Computed values

LAK on r²SCAN geometries gives an O atom (bonded to 1 In, 1 Ga and 1 Zn; 2.63 Å from the defect) at interstitial H (charge -1; as H on metal; nearest metals In at 1.9 Å, In at 2.1 Å, In at 2.8 Å, In at 2.8 Å and Zn at 2.9 Å) in low-density amorphous InGaZnO4 (4.75 g/cm³) (remark: such values missed their lab check; a learned potential made the glass; the structure isn't a minimum in HSE06; usually not the lowest form at this charge) a ¹⁷O QCC (C_Q) of 3.47 MHz.